Simulation summary

[11̄0]-axis Σ3 (552)/(112) asymmetric tilt CSL boundary in Fe (bcc) / RPBE (remark: not checked against measurements) / work of separation: 3.34 J/m²
a-In-Zn-O (cation ratio In:Zn = 1:3), O atom (bonded to 1 In and 3 Zn at 1.95 to 2.15 Å), defect-free, melt-quenched sample 2 / r2SCAN meta-GGA (remark: such values missed their lab check; a learned potential made the glass) / nuclear quadrupole coupling constant C_Q of ¹⁷O: 2.88 MHz / quadrupolar asymmetry parameter η_Q: 0.75
substrate-free ZrO₂ film 3 cation layers thick, cut parallel to the (001) plane of the tetragonal P42/nmc crystal, orientation given in the axes of a 3.6 × 3.6 × 5.2 Å cell, both faces clean / r2SCAN+rVV10 (remark: not checked against measurements) / ⟨M–O⟩ bond length of 2-coordinated surface O atoms: 2.02 Å / mean Bader charge of 2-coordinate oxygen at the surface: -1.27 e / ⟨M–O⟩ bond length of 4-coordinated surface O atoms: 2.26 Å / mean Bader charge of 4-coordinate oxygen at the surface: -1.34 e
gas-phase dissociation Al(acac)2 → Al(acac) + acac, acac: acetylacetonato / PBE0-D3(BJ)//ωB97X-D3(BJ) (remark: not checked against measurements) / bond dissociation energy at 0 K: 4.78 eV
Si₄₆N₃₂C₂₆H₂₈ model of a-SiCN:H at 21 at% H, one CH4 molecule, lowest-energy solute site in one amorphous cell, centred 2.19 Å from the nearest atom of the solute-free host, minimum solute–host separation r(H–H) = 2.01 Å / r2SCAN+rVV10 (remark: not checked against measurements; the glass is a bond-switching model; for the intact gas, which may also react with the glass) / binding energy of the dissolved species in the host (free gas as zero, negative if bound): -0.39 eV / ΔZPE of dissolution: 0.05 eV
one Ne atom on free-standing graphene with a six-atom hole (one ring) / r2SCAN+rVV10 (remark: r2SCAN+rVV10 missed its lab check on the few such cases measured) / permeation transition-state energy relative to the gas phase: 0.068 eV / adsorption energy E_ads in the physisorbed state (negative when bound): -0.061 eV / energy barrier E_b for crossing the membrane from the physisorption well: 0.129 eV
CoSi₂ (cobalt silicide) (Fm3̄m), freestanding [110]-oriented nanowire, 1.01 nm in diameter,, wire stoichiometry Co₈Si₁₆, 24 atoms in the 1D unit cell / RPBE on rescaled r2SCAN geometries (remark: run without spin, though it may be magnetic) / electronic density of states at the Fermi energy, N(E_F): 0.652 states/(eV atom)
gas-phase dissociative electron attachment e⁻ + PhNMe2 → Ph⁻ + NMe2, parent molecule: N,N-dimethylaniline / PBE0-D3(BJ)//ωB97X-D3(BJ) (remark: not checked against measurements) / E_th (thermochemical, 0 K): 2.99 eV
β-Si₃N₄, B_{Si}, lowest-energy configuration for each charge state / DD-r2SCAN (remark: the supercell may bias an open shell's anisotropy; not checked against measurements) / rate of change of formation energy with (001) in-plane biaxial tensile strain at charge 0: 93 meV/% / strain sensitivity of the defect formation energy under [100] uniaxial tensile stress, signed minimum over orientations (q = 0): 17 meV/% / strain derivative of the defect formation energy for uniaxial stress along [100] (tensile strain positive), charge state 0, maximum over defect orientations: 37 meV/%
Cl replacing Ti at the (113) twin boundary of C54-type TiSi₂, 1.4 solute atoms per nm², with a the shortest axis and c the longest / RPBE (remark: not checked against measurements) / energy of segregation from the same kind of site in bulk TiSi₂ to the most stable site (negative if bound): -2.82 eV
a-SiOₓ, x = 1.5, with a single La interstitial, charge state +1, averaged over cells / r2SCAN+rVV10 on r2SCAN geometries (remark: not checked against measurements; the glass is a bond-switching model; may be too low, as a lower state was found) / overall barrier to travel 10 Å from the most stable position: 1.96 eV
reaction BHFCl(g) + e⁻ → BHCl⁺(g) + F⁻(g) + e⁻ / r2SCAN-D4//ωB97X-D3(BJ) (remark: not checked against measurements) / E_th (thermochemical, 0 K): 11.53 eV
loss of F⁻ from gaseous TaF₂Cl₃⁻ to give TaFCl₃ / ωB97M-V//ωB97X-D3(BJ) (remark: not checked against measurements) / dissociation energy (T = 0 K): 4.62 eV
an isolated pair of neutral Cr and Ag atoms, lowest electronic state found, relative to the separate atoms / scalar-relativistic LDA (remark: not checked against measurements) / interaction energy ΔE_int at 0.6 Å: 1009.3 eV / interaction energy ΔE_int at 0.7 Å: 558.4 eV / interaction energy ΔE_int at 0.8 Å: 324.9 eV / interaction energy ΔE_int at 0.9 Å: 197.8 eV / interaction energy ΔE_int at 1 Å: 124.1 eV / interaction energy ΔE_int at 1.1 Å: 79.04 eV
pyridine adsorbed on Si0.5Ge0.5(100)-(2×1), with one H on each dimer atom, non-dissociative adsorption, θ = 0.82 nm⁻² / RPA@PBEsol//r2SCAN+rVV10 (remark: not checked against measurements; one random arrangement of the alloy) / ΔE_ads (negative means binding): -0.25 eV
Cu at the coincidence interface between Ru(0001) and bilayer graphene, 1 solute per 0.82 nm², 13:16 surface-cell coincidence, twist 13.9°, graphene strain -1% and -1% / RPBE+D4 (remark: not checked against measurements; an idealized interface, with no sites tried inside the graphene) / min E_seg vs. substitutional solute in bulk Ru (E_seg < 0: segregation favored): -1.03 eV